{"formula": "NiPdSi2", "sg": "#11", "xc": "r²SCAN", "shear modulus of elasticity [GPa]": 74, "Young's modulus [GPa]": 193}